Simulation summary

PET-OMAD-S (machine-learned potential) gives LaAu2AgAl2 (P-3m1) a G_VRH of 35.08 GPa, a Young's modulus (Voigt–Reuss–Hill average) of 93.37 GPa, an elastic stiffness constant C11 of 161.5 GPa, an elastic stiffness constant C12 of 80.84 GPa, an elastic stiffness constant C13 of 63.22 GPa and an elastic stiffness constant C33 of 112.1 GPa. r2SCAN predicts that Rh substituting for Ge in MnGaGe (#129) (1 in 8) has a substitution energy of -0.64 eV. HSE06 predicts that a (11-20) slab of MgZn3S3Se (#156) (3.9 Å film) has a theoretical electronic band gap of 4.09 eV. r2SCAN+D3(BJ)+SOC gives Zr substituting for La (site 1 of 2) in Ca3La3Sn4 (Amm2) (1 in 9) (remark: doubtful: it includes the strain energy of another functional's geometry) a substitution energy of 1.62 eV. r2SCAN predicts that a neutral P vacancy (10-fold site) in Ni12P5 (P-1) (34-atom cell) (remark: doubtful: the average over energy may be far from the value at the Fermi level itself, and can even change the other way) has an electronic density of states near the Fermi level (within about 0.4 eV) of 0.514 states/eV per atom. AM05 gives Hf substituting for Zr in Sc2ZrS3 (#194) (1 in 6) (remark: doubtful: it includes the strain energy of another functional's geometry) a substitution energy of 0.41 eV. r2SCAN+rVV10 predicts that As substituting for O (2-fold site) in palmierite-type Sr3V2O8 (1 in 16) has a total spin moment per cell of 1 Bohr magnetons and a maximum spin magnetic moment on a single atom of 0.354 Bohr magnetons. QSGW predicts that Na2PdZnO4 (#10) has a theoretical electronic band gap of 2.97 eV. r2SCAN+D4 predicts that a sheet of BiSbSeTe2 (Cm) (2 layers) (remark: doubtful) has an electron affinity χ of 4.43 eV. PET-OMat-S (machine-learned potential) gives a neutral Pb self-interstitial in Pb7S5Se2 (#2) (28-atom cell, from the pure elements) an E_f of 2.44 eV. vdW-DF-cx gives Re substituting for Ge in GeS2 (#137) (1 in 8) (remark: doubtful) a total spin moment per cell of 0.002 Bohr magnetons and a maximum spin magnetic moment on a single atom of 0.001 Bohr magnetons. SCAN gives BaBiLiSSe2 (#63) a theoretical electronic band gap of 1.53 eV. HSE06+D3 gives Hf3TiS4Se4 (Pm) a mean interlayer spacing ⟨d⟩ of 6.166 angstrom. HSE06 gives P substituting for N in Ti4AlCN2 (#194) (8.33% P) an electronic density of states near the Fermi level (within about 0.4 eV) of 0.294 states/eV per atom. HSE12 gives a neutral Tl interstitial in AgTlSnF6 (P312) (27-atom cell) (remark: doubtful: a hybrid seldom loses a moment, so this one has probably kept a false state from its start) a theoretical widest gap in the density of states around EF of 4.062 eV, a theoretical E_LUMO − E_HOMO of 0.000 eV, a total spin moment per cell of 0.000 Bohr magnetons and a maximum spin magnetic moment on a single atom of 0.000 Bohr magnetons. r2SCAN predicts that Ni2C (#140) has an a-axis length of 4.701 angstrom, a length of lattice vector c of 4.698 angstrom, a calculated density of 8.277 g cm⁻³, a ⟨dNN⟩ of 2.069 angstrom and a mean bond length at the C site for 10-fold coordination of 2.125 angstrom.